DFT results

| Formula | System | Theory | Remark | Electronic energy of the product complex relative to the separated reactants [kJ/mol] |
|---|---|---|---|---|
| aqueous-phase hydrolysis of the Si-N linkage by H3O⁺ in the SiF3-N(CH3)SiH3 cluster representing SiCN | with 3 extra explicit water molecules and 1 M etchant, via an associative route | ωB97M-V/SMD//B3LYP-D4 | this method missed its lab check | -116.5 |
| oxidative attack of H2O2 together with HF on the Si–Si bond of the silicon model cluster Si(SiH3)3-SiH3 in water | nonconcerted oxidation, 3 additional explicit H₂O, 1 M preformed etchant complex | ωB97M-V/SMD//B3LYP-D4 | this method missed its lab check | -497.9 |